Simulation summary

At the DFT (LDA) level, triclinic Na2ZrGe2O7 in P-1, no. 2 (remark: doubtful: it includes the strain energy of another functional's geometry) shows an E_f of -2.47 eV atom⁻¹. At the hybrid DFT (HSE06) level, a trigonal In2AlN3(11-20) slab in P-3m1, no. 164 (film 9.4 angstroms in thickness) shows a calculated E_gap of 0.23 eV. According to r²SCAN+D3(BJ), a sheet of HfPt3S8 in C2/m (1 layer) has an E_f of -0.71 eV atom⁻¹. According to DFT (r2SCAN), trigonal Ti9InGa2N3 in P-3m1, no. 164 has an atomic volume of 14.1 Å³ per atom. According to BEEF-vdW, triclinic ZrTi2Nb3Ni9 in P1, no. 1 (remark: doubtful: it includes the strain energy of another functional's geometry) has an E_f of -0.21 eV atom⁻¹. At the hybrid DFT (HSE06) level, MgCdZn2O4 in I-42m shows a calculated largest eigenvalue gap in the neighborhood of the Fermi level of 2.461 eV and a calculated gap between the highest occupied and lowest unoccupied levels of 2.461 eV. At the hybrid DFT (HSE06) level, the (100) surface of TaW4 in I4/m (17.8 Å film) shows a calculated E_gap of 0.00 eV. According to SevenNet-0 (machine-learned potential), monoclinic Pd3Se4 in C2/m, no. 12 has an E_f of -0.31 eV atom⁻¹. At the DFT (PBEsol) level, trigonal BiGaTeO6 in P312, no. 149 shows a directional harmonic mean hole mass ⟨1/m_h*⟩⁻¹ of 0.620 m_0, an arithmetic mean of the Voigt and Reuss shear moduli of 64.45 GPa, a modulus of elasticity (Hill average) of 168.2 GPa, an elastic tensor component C11 of 263.4 GPa and an elastic tensor component C12 of 124.8 GPa. According to BEEF-vdW, an orthorhombic BaMg2Au(001) slab in Cmcm, no. 63 (film 4.2 angstroms in thickness) has a density of electronic states g(E) within roughly 0.2 eV on either side of the Fermi level of 0.952 states/eV per atom. At the hybrid DFT (HSE06) level, a rhombohedral ordered Mg0.4Zn0.6Se0.4Te0.6(11-20) slab in R3m, no. 160 (film 6.4 angstroms in thickness) shows a calculated direct band gap of 2.785 eV. According to DFT (r2SCAN), tetragonal Pd8Sn in I4/mmm, no. 139 has an atomic volume of 15.4 Å³ per atom. According to hybrid DFT (HSE06), Ga-site Zn (Zn(Ga)) in orthorhombic ordered In0.25Ga0.25Al0.5P in P2221, no. 17 (1 of 4 replaced) (remark: doubtful) has a total spin moment per cell of 1 μB. According to hybrid DFT (HSE06), a monoclinic Ba3AuAg3(001) slab in C2/m, no. 12 (film 15.9 angstroms in thickness) has a density of electronic states g(E) within roughly 0.2 eV on either side of the Fermi level of 0.463 states/eV per atom. At the MS-PBEl level, an orthorhombic Ta5Rh(010) slab in Cmmm, no. 65 (film 13.6 angstroms in thickness) (remark: doubtful: it includes the strain energy of another functional's geometry) shows a specific surface energy of 2.91 J m-2. According to DFT (PBEsol), a hexagonal Zr4InC2S(11-20) slab in P-6m2, no. 187 (film 6.7 angstroms in thickness) has a specific surface energy of 2.28 J m-2. According to AM05, a neutral Nb-on-Sb antisite in GeNb2SiSb2 in P-4m2 (24-atom cell) has a density of electronic states g(E) within roughly 0.4 eV on either side of the Fermi level of 0.343 states/eV per atom. According to HSE12, SrMgCu2Ga2 in P-3m1 has a calculated E_gap of 0.00 eV. At the DFT (PBEsol) level, monoclinic Ca3Y3P3Te2S in Cm, no. 8 (remark: doubtful) shows a static ε_r of 20.8. At the BEEF-vdW level, Nb-site Zr (Zr(Nb)) (site 1 of 2) in trigonal Nb3S4 in P-3m1, no. 164 (1 of 12 replaced) shows a ΔE_sub of -1.29 eV. At the PET-OMat-S (machine-learned potential) level, orthorhombic Ag2SnTe3 in Cmc21, no. 36 shows an atomic volume of 34.5 Å³ per atom. According to MS0, a neutral S vacancy (next to 2 Cd and 3 Pb) in Pb3CdS4 in Imm2 (24-atom cell, from the pure elements) (remark: doubtful: it includes the strain energy of another functional's geometry) has an E_f of 2.01 eV. At the SCAN level, N-site P (P(N)) (site 2 of 3) in rhombohedral Hf3Zr4N7 in R3, no. 146 (1 of 14 replaced) shows a density of electronic states g(E) within roughly 0.4 eV on either side of the Fermi level of 0.332 states/eV per atom. At the WC level, TaNiSi in Pnma shows a density of electronic states g(E) within roughly 0.4 eV on either side of the Fermi level of 0.566 states/eV per atom. At the DFT (r2SCAN) level, an orthorhombic ordered Mg0.5Zn0.5O(100) slab in Pna21, no. 33 (film 8.5 angstroms in thickness) shows an electron affinity (EA) of 3.22 eV. According to SevenNet-l3i5 (machine-learned potential), cubic ordered SnTe0.25Se0.75 in Pm-3m, no. 221 (remark: doubtful: the cell and its end members may not have kept one structure) has a formation energy referenced to the Fm-3m phases of SnTe and SnSe of 19.24 meV/atom. At the vdW-DF-cx level, the (110) surface of W3Cr in Fm-3m (4.4 Å film) shows a work function Φ of 4.44 eV. At the TASK level, monoclinic Ag2CdSnTeS2Se in Cm, no. 8 (remark: doubtful) shows a directional harmonic mean hole mass ⟨1/m_h*⟩⁻¹ of 0.366 m_0. At the DFT (PBEsol) level, rhombohedral SrCa2Zn2Ga7 in R-3m, no. 166 (remark: doubtful) shows a D_calc of 5.612 g/cm3, an average nearest-neighbor distance ⟨d_NN⟩ of 2.779 Å and a lattice parameter c of 25.73 Å. At the DFT (r2SCAN) level, monoclinic Sc3SbTe2 in C2/c, no. 15 shows a density of electronic states g(E) within roughly 0.4 eV on either side of the Fermi level of 0.632 states/eV per atom. According to vdW-DF3-opt2, an orthorhombic BaCu2Si(010) slab in Pmmn, no. 59 (film 13.1 angstroms in thickness) has a density of electronic states g(E) within roughly 0.2 eV on either side of the Fermi level of 0.399 states/eV per atom. At the DFT (r2SCAN) level, neutral Mo on the Mg site (Mo(Mg)) in tetragonal MgZr2Mo in P4/mmm, no. 123 (32 atoms per supercell) shows an average outward breathing displacement of the defect's nearest neighbours of -0.058 Å and a largest displacement of a host atom of 0.127 Å.